As measured, unstrained WSe2 (phase not stated) has a band gap of 1.2 eV (multilayer, approximate). 3R-WSe2 ((0001) biaxial strain, ε = +0.5%) was studied in HSE06+D3(BJ), where its calculated electronic band gap equals 1.27 eV.